formula; space group; method; magnetocrystalline anisotropy constant K (PBEsol) [MJ/m³]; MCA energy per magnetic site at the PBEsol level [meV]; PBEsol m_orb at the site with the largest local moment [μB]
Mn2SnBi; Pnma; PBEsol with spin-orbit coupling in second variation; 0.27; 0.077; 0.072